First-principles data

DFT (PBEsol) gives ZrMoN in P4/nmm an incompressibility of 263 GPa.
DFT (PBEsol) predicts that Cr2 O6 Sr3 in I4/mmm has an incompressibility of 120 GPa.